Calculated properties

anatase (titanium dioxide) / Buckingham (force field) / relative energy vs. the P6422 polymorph: -416.8 meV/atom